According to MACE-MPA-0 (machine-learned potential), the (001) surface of karrooite (MgTi2O5) (Cmcm) (5.0 Å film) has a surface energy γ of 1.2 J m⁻². According to PBE+D3(BJ), orthorhombic Sb4S3Se3 (Pmc2_1) has a V/N of 25 Å³ per atom. According to DFT (PBEsol), InGa3O6 (Cm) has a V/N of 11 Å³ per atom. According to PBE+D3(BJ), tetragonal Si2CO2 (I-4m2) has a lattice parameter a of 2.944 Å, a unit-cell parameter c of 12.39 Å, a theoretical density of 3.098 g/cm3, a ⟨dNN⟩ of 1.718 Å and a mean interatomic distance between silicon and its 4 nearest neighbouring atoms of 1.762 Å. At the DFT (PBEsol) level, tetragonal Co2HfSi2 (I4/mmm) shows a lattice parameter a of 3.689 Å and a unit-cell parameter c of 9.524 Å. According to PET-OMat-S (machine-learned potential), V_Sn^{0} in cubic barium stannate (Pm-3m) (supercell size: 35 atoms, reference: pure elements) has a formation energy E_f of 9.7 eV. According to DFT (PBEsol), tetragonal K4NaCl5(001) (I4/m) (thickness t = 9.2 Å) has a surface energy γ of 0.1 J m⁻². According to DFT (PBEsol), monoclinic TaNb3O10 (Pm) has a formation energy from the elements of -2.7 eV per atom. According to SevenNet-l3i5 (machine-learned potential), monoclinic Au2Ag3Pd3In2 (Pm) has a formation energy from the elements of -0.1 eV per atom. According to DFT (PBE), trigonal In3Al3P3SbAs2 (P31m) has a formation energy from the elements of -0.3 eV per atom. At the DFT (PBE) level, Al5InWO12 (P1) shows an energy of mixing ΔE_mix (reference states: In6WO12 and Al6WO12, both in space group R-3) of 22.40 meV/atom. According to DFT (PBEsol), the (11-20) surface of Al2Cu (P-3m1) (4.3 Å film) (remark: doubtful) has a DOS near EF (about ±0.2 eV) of 0.359 states/eV per atom. At the DFT (PBEsol) level, the (100) surface of NbTiO4 (Cmmm) (9.9 Å film) shows an electron work function of 4.8 eV. At the DFT (PBE) level, orthorhombic VGeO4(010) (Cmmm) (thickness t = 12.9 Å) shows a ⟨dNN⟩ of 1.871 Å, a geometric slab thickness excluding atomic radii of 12.17 Å and a minimum atomic pair distance r_min of 1.794 Å. According to revPBE, orthorhombic TaVO5(100) (Pmn2_1) (thickness t = 5.6 Å) has a CBM depth below vacuum of 4.5 eV. At the r²SCAN+D3(BJ)-ATM level, fergusonite YNbO4 (C2/c) shows a formation energy from the elements of -3.5 eV per atom. According to PET-OMat-S+D3(BJ) (machine-learned potential), c-boron arsenide(110) (thickness t = 10.2 Å) has a surface energy γ of 1.9 J m⁻². At the PET-OMat-S (machine-learned potential) level, rhombohedral PdNi(10-10) (R-3m) (thickness t = 5.4 Å) shows a surface energy γ of 1.7 J m⁻². At the DFT (PBEsol) level, the (100) surface of Fe4Co (C2/m) (3.5 Å film) (remark: doubtful) shows a DOS near EF (about ±0.2 eV) of 2.009 states/eV per atom. According to HSEsol, monoclinic MgHfTiO5(001) (C2/m) (thickness t = 10.1 Å) has a calculated Eg of 3.3 eV. According to DFT (PBEsol), Fe substituting for Mn in MnAuSb (F-43m) (1 in 8) (remark: not the ground state) has a ΔE_sub of 0.8 eV. According to r2SCAN meta-GGA, Al_Cd in orthorhombic CdB4Sn (Pmmm) (1/4 substitution) has a ΔE_sub of -0.6 eV. At the DFT (PBEsol) level, V_Hf^{0} in rhombohedral HfSiC2 (R3m) (28-atom simulation cell) shows an average outward relaxation of the first-neighbor shell around the defect of -0.036 Å and a maximum displacement of a host atom from its unrelaxed position of 0.211 Å. According to rev-vdW-DF2, Ga_Ge (next to 1 Mo, 5 Si and 4 W) in tetragonal WMoGe2Si2 (P4mm) (doped with 12.5% gallium) has a DOS near EF (about ±0.4 eV) of 0.209 states/eV per atom.